PBEsol run on Sr2MgH6 [P-3m1], +2% uniaxial strain along [11-20], other dimensions held finished: hole effective mass (harmonic mean over directions) = 0.461 m₀, strain energy per atom = 1.274 meV per atom, uniaxial stress (tension positive) = 1.899 GPa
PBEsol+D3(BJ) run on S [P3221], at 1 GPa finished: hole effective mass (harmonic mean over directions) = 1.523 m₀
r2SCAN run on Nb2SbO7F [Cmmm], +3% biaxial strain in the (001) plane finished: hole effective mass (harmonic mean over directions) = 2.434 m₀, strain energy per atom = 33.98 meV per atom, half-trace of the in-plane stress tensor (compression negative) = 14.31 GPa
HLE17 run on ZrTeBrI [R3m, rhombohedral] finished: hole effective mass (harmonic mean over directions) = 1.178 m₀
PBEsol run on ordered Cs0.5K1.5S [Fmmm, orthorhombic] (remark: doubtful) finished: hole effective mass (harmonic mean over directions) = 3.056 m₀
mBJ run on SiC2N4 [Pn-3m], +2% biaxial strain in the (001) plane (remark: doubtful) finished: hole effective mass (harmonic mean over directions) = 1.137 m₀
TM run on calcium squarate [I41/amd, tetragonal], under uniaxial strain of -0.8% in the [100] direction (remark: doubtful) finished: hole effective mass (harmonic mean over directions) = 3.107 m₀
HLE17 run on C10H14O4Pt [P-1, triclinic] (remark: doubtful) finished: hole effective mass (harmonic mean over directions) = 3.056 m₀
optB88-vdW run on silica [P6222, hexagonal], under uniaxial strain of +0.8% in the [0001] direction (remark: doubtful) finished: hole effective mass (harmonic mean over directions) = 2.543 m₀
PBEsol run on Pb2SrCaS4 [P2/m] finished: hole effective mass (harmonic mean over directions) = 0.328 m₀
PBEsol run on monoclinic yttrium niobate finished: hole effective mass (harmonic mean over directions) = 1.792 m₀, isotropic shear modulus μ (Hill approximation) = 67.55 GPa, E_VRH = 176.8 GPa, polycrystalline Poisson's ratio ν (Hill average) = 0.309, polycrystalline longitudinal sound velocity = 6.586 km s⁻¹
PBEsol run on ordered In0.5Ga0.5BN2 [P3m1, trigonal] finished: hole effective mass (harmonic mean over directions) = 0.519 m₀, isotropic shear modulus μ (Hill approximation) = 67.73 GPa, E_VRH = 183.9 GPa, elastic stiffness constant C11 = 262.9 GPa, elastic stiffness constant C12 = 200.0 GPa
PBEsol run on MgCdZnSnS4 [I-4, tetragonal] finished: hole effective mass (harmonic mean over directions) = 0.691 m₀
r2SCAN-L run on Sn4TeS7 [P3m1], +3% biaxial strain in the (0001) plane, other dimensions held finished: hole effective mass (harmonic mean over directions) = 2.510 m₀
optB88-vdW run on CsNa2NbO4 [I-42m, tetragonal] (remark: doubtful) finished: hole effective mass (harmonic mean over directions) = 2.381 m₀
PBEsol run on GaAlN2 [Cm], -1.6% biaxial strain in the (001) plane finished: hole effective mass (harmonic mean over directions) = 0.608 m₀, strain energy per atom = 6.837 meV per atom, half-trace of the in-plane stress tensor (compression negative) = -6.265 GPa
vdW-DF3-opt1 run on C14H9I [Pnma, orthorhombic], under 6 GPa (remark: doubtful) finished: hole effective mass (harmonic mean over directions) = 1.442 m₀
r2SCAN+D3(BJ) run on NOClF4 [I4cm, tetragonal], under 1 GPa (remark: doubtful) finished: hole effective mass (harmonic mean over directions) = 5.892 m₀
r2SCAN+rVV10 run on PtSeO4 [Cmcm], at 7.5 GPa finished: hole effective mass (harmonic mean over directions) = 1.962 m₀
r2SCAN+D3(BJ) run on C14H8Hg2I4S6 [P-1, triclinic], +2.25% biaxial (001) strain at constant perpendicular cell length (remark: doubtful) finished: hole effective mass (harmonic mean over directions) = 2.404 m₀
HSE06+D3 run on CS2 [P42/mnm], at 0.5 GPa (remark: doubtful) finished: hole effective mass (harmonic mean over directions) = 0.893 m₀
r2SCAN+D3(BJ) run on C10H18Br2N4S2Sn [P-1, triclinic], under uniaxial strain of -1.2% in the [010] direction (remark: doubtful: the cell's symmetry or starting geometry may have kept it from a lower structure) finished: hole effective mass (harmonic mean over directions) = 3.427 m₀, strain energy per atom = 0.130 meV per atom
r2SCAN run on orthorhombic-I zirconia [Pbca, orthorhombic], ε_biax = +0.8% in the (001) plane finished: hole effective mass (harmonic mean over directions) = 1.848 m₀, strain energy per atom = 1.667 meV per atom, half-trace of the in-plane stress tensor (compression negative) = 3.194 GPa
r2SCAN+rVV10 run on C6H4S4 [P-1], at 0.5 GPa finished: hole effective mass (harmonic mean over directions) = 2.172 m₀